{"formula": "barium lead tin oxide (Ba2PbSn3O9)", "sg": "No. 123", "case": "+1.2% [100]/[001] shear strain", "xc": "DFT (PBE)", "mean nearest-neighbour distance [angstrom]": 2.245, "minimum first-shell coordination distance d_min of Ba [angstrom]": 2.935, "distance from Ba to its farthest first-shell neighbor [angstrom]": 2.972}